Computed values

| compound | space group | functional | computed lowest direct bandgap [eV] |
|---|---|---|---|
| ordered SrFeAs1.5P0.5 | Pm | r²SCAN | 0.06 |